DFT results

formula & space group & case & theory & result & observed \\
\hline
F$_{3}$HgNi & Pm$\bar{3}$m & magnetic ordering: ferromagnetic & DFT-PBEsol & unit-cell parameter a 4.000 Å; crystallographic density D$_{x}$ 8.207 g cm⁻³; avg. NN distance r$_{NN}$ 2.166 Å & - \\
Sr2FeOsO6 & Fm-3m & +3% biaxial strain in the (111) plane & DFT-PBE & unit-cell parameter a 8.044 Å; crystallographic density D$_{x}$ 6.612 g cm⁻³; avg. NN distance r$_{NN}$ 2.140 Å; minimum first-shell coordination distance d$_{min}$ of Sr 2.780 Å; longest center-to-vertex distance in the Sr coordination polyhedron 2.892 Å & - \\
InPdSn$_{4}$Y$_{2}$ & P4/mmm & -1.5% uniaxial strain parallel to [110] & DFT-PBEsol & unit-cell parameter a 4.581 Å; length of lattice vector c 8.688 Å; crystallographic density D$_{x}$ 7.961 g cm⁻³; avg. NN distance r$_{NN}$ 3.100 Å; minimum first-shell coordination distance d$_{min}$ of Y 3.065 Å; longest center-to-vertex distance in the Y coordination polyhedron 3.273 Å & - \\
BaHf$_{2}$O$_{6}$Pb & P4/mmm & (001)-plane biaxial strain: +1.6% & DFT-PBEsol & unit-cell parameter a 4.198 Å; length of lattice vector c 8.195 Å; crystallographic density D$_{x}$ 9.169 g cm⁻³; avg. NN distance r$_{NN}$ 2.241 Å; minimum first-shell coordination distance d$_{min}$ of O 2.027 Å; longest center-to-vertex distance in the O coordination polyhedron 2.099 Å & - \\
ordered Zr$_{0.5}$Ti$_{0.5}$O$_{2}$ & C2/m & (010)-plane biaxial strain: +1.5% & DFT-PBEsol & unit-cell parameter a 12.89 Å; b lattice parameter 3.820 Å; length of lattice vector c 6.865 Å; crystallographic density D$_{x}$ 4.173 g cm⁻³; avg. NN distance r$_{NN}$ 1.909 Å; minimum first-shell coordination distance d$_{min}$ of O 1.758 Å & unstrained Zr0.5Ti0.5O2 (orthorhombic, Pbcn): density = 5.15 g/cm³ (theoretical density from unit cell) \\
CuPt-ordered In$_{0.5}$Ga$_{0.5}$Sb & - & - & DFT-PBEsol & unit-cell parameter a 4.467 Å; length of lattice vector c 21.95 Å; crystallographic density D$_{x}$ 5.622 g cm⁻³; avg. NN distance r$_{NN}$ 2.695 Å & - \\
Cu$_{3}$O$_{16}$V$_{8}$Zn & C2 & - & PBE+U & unit-cell parameter a 8.530 Å; b lattice parameter 8.625 Å; length of lattice vector c 8.472 Å; lattice parameter β (conventional cell) 90.30 degrees & - \\
N$_{2}$NbTi & P2/m & (001)-plane biaxial strain: -0.8% & DFT (LDA) & unit-cell parameter a 5.219 Å; b lattice parameter 2.981 Å; length of lattice vector c 7.434 Å; crystallographic density D$_{x}$ 7.271 g cm⁻³; avg. NN distance r$_{NN}$ 2.101 Å; minimum first-shell coordination distance d$_{min}$ of Ti 2.072 Å & - \\